DFT results

monoclinic NiN₂Se₂ (C2/m) by r2SCAN+rVV10 → nearest neighbours (N–N) 1.09 Å, nearest neighbours (Ni–Se) 2.37 Å
triclinic Pt₂Cu₂Au₃ (P-1) by r²SCAN → nearest neighbours (Cu–Au) 2.70 Å, nearest neighbours (Pt–Cu) 2.73 Å, nearest neighbours (Au–Au) 2.74 Å
monoclinic AgRhSe₂ (C2/m) by r²SCAN → nearest neighbours (Rh–Se) 2.48 Å, nearest neighbours (Ag–Se) 2.54 Å
hexagonal Sc₆RuSn₂ (P-62m) by r²SCAN → nearest neighbours (Sc–Ru) 2.70 Å, nearest neighbours (Sc–Sn) 2.99 Å
orthorhombic GeBr₃Cl (Pmn2₁) by r2SCAN+rVV10 → nearest neighbours (Ge–Cl) 2.13 Å, nearest neighbours (Ge–Br) 2.28 Å
tetragonal LaNiRhSi₂ (I-4m2) by r²SCAN → nearest neighbours (Ni–Si) 2.39 Å, nearest neighbours (Rh–Si) 2.39 Å, nearest neighbours (La–Si) 3.18 Å
TlMo2O2Cl7 (P-1) by r2SCAN+U+rVV10 → nearest neighbours (Mo–O) 1.64 Å, nearest neighbours (Mo–Cl) 2.32 Å, nearest neighbours (Tl–Cl) 3.20 Å
cubic Ta₃IrAl₂C (Fd-3m) by r²SCAN → nearest neighbours (Ta–C) 2.19 Å, nearest neighbours (Ir–Al) 2.53 Å
monoclinic Sr₃Ag₄Al₂ (C2/m) by r²SCAN → nearest neighbours (Ag–Al) 2.65 Å, nearest neighbours (Sr–Ag) 3.21 Å
triclinic Ni₃AlGe (P-1) by r²SCAN → nearest neighbours (Ni–Ge) 2.39 Å, nearest neighbours (Ni–Ni) 2.39 Å, nearest neighbours (Ni–Al) 2.40 Å
Sr2InS4 (P-1) by r2SCAN+rVV10 → nearest neighbours (S–S) 2.11 Å, nearest neighbours (In–S) 2.39 Å, nearest neighbours (Sr–S) 2.92 Å
livingstonite (HgSb₄S₈) by r2SCAN+rVV10 → nearest neighbours (S–S) 2.08 Å, nearest neighbours (Hg–S) 2.35 Å, nearest neighbours (Sb–S) 2.47 Å
monoclinic Ga₂TeSeS (Cc) by r2SCAN+rVV10 → nearest neighbours (Ga–S) 2.22 Å, nearest neighbours (Ga–Se) 2.46 Å, nearest neighbours (Ga–Te) 2.61 Å
orthorhombic TlCuZrSe₃ (Cmcm) by r²SCAN → nearest neighbours (Cu–Se) 2.41 Å, nearest neighbours (Zr–Se) 2.72 Å, nearest neighbours (Tl–Se) 3.31 Å
tetragonal Rb₂MnF₄ (I4/mmm) by r2SCAN+U → nearest neighbours (Mn–F) 2.11 Å, nearest neighbours (Rb–F) 2.78 Å
triclinic PdVTe₆ (P-1) by r2SCAN+rVV10 → nearest neighbours (V–Te) 2.64 Å, nearest neighbours (Pd–Te) 2.73 Å
orthorhombic MoIrSi (Pnma) by r²SCAN → nearest neighbours (Ir–Si) 2.35 Å, nearest neighbours (Mo–Si) 2.53 Å
monoclinic KCe(CO₃)₂ (C2/c) by r2SCAN+U → nearest neighbours (C–O) 1.27 Å, nearest neighbours (Ce–O) 2.39 Å, nearest neighbours (K–O) 2.84 Å
tetragonal YMn₂Ga₂C (P4/mmm) by r²SCAN → nearest neighbours (Mn–C) 2.02 Å, nearest neighbours (Ga–Ga) 2.41 Å, nearest neighbours (Y–C) 2.78 Å
Sc5As2S (Pnma) by r²SCAN → nearest neighbours (Sc–S) 2.47 Å, nearest neighbours (Sc–As) 2.77 Å
tetragonal Sr₂Rh₆P₅ (I4/mmm) by r²SCAN → nearest neighbours (Rh–P) 2.32 Å, nearest neighbours (Sr–P) 3.23 Å
cubic ScNi₂Al (Fm-3m) by r²SCAN → nearest neighbours (Ni–Al) 2.60 Å, nearest neighbours (Sc–Ni) 2.60 Å
RhPt2Cu (P4/mmm) by r²SCAN → nearest neighbours (Pt–Cu) 2.65 Å, nearest neighbours (Rh–Rh) 2.74 Å
Rb2UI4F2 (C2/m) by r2SCAN+U → nearest neighbours (U–F) 2.04 Å, nearest neighbours (U–I) 3.11 Å, nearest neighbours (Rb–I) 3.78 Å
triclinic NbVCo₃ (P-1) by r²SCAN → nearest neighbours (V–Co) 2.34 Å, nearest neighbours (Co–Co) 2.36 Å, nearest neighbours (Nb–Co) 2.60 Å
monoclinic Ba₃MgIn₃ (C2/m) by r²SCAN → nearest neighbours (In–In) 2.91 Å, nearest neighbours (Mg–In) 3.04 Å, nearest neighbours (Ba–Mg) 3.60 Å, nearest neighbours (Ba–In) 3.66 Å
ErNiSi2 (Cmcm) by r²SCAN → nearest neighbours (Ni–Si) 2.24 Å, nearest neighbours (Er–Si) 2.98 Å
tetragonal Ta₅CrFe₄ (P4/mmm) by r²SCAN → nearest neighbours (Ta–Fe) 2.64 Å, nearest neighbours (Ta–Cr) 2.65 Å
L12 Ni₃Cu by r²SCAN → nearest neighbours (Ni–Cu) 2.47 Å, nearest neighbours (Ni–Ni) 2.47 Å
tetragonal La₂Cu₄Ga₃Si (P-4m2) by r²SCAN → nearest neighbours (Cu–Ga) 2.45 Å, nearest neighbours (Cu–Si) 2.45 Å, nearest neighbours (La–Ga) 3.25 Å
monoclinic Na₃Tm₂BiS₆ (C2/m) by r²SCAN → nearest neighbours (Tm–S) 2.71 Å, nearest neighbours (Bi–S) 2.81 Å, nearest neighbours (Na–S) 2.85 Å
rhombohedral Na₃CoCr₃O₈ (R-3m) by r2SCAN+U → nearest neighbours (Co–O) 1.91 Å, nearest neighbours (Cr–O) 2.00 Å, nearest neighbours (Na–O) 2.34 Å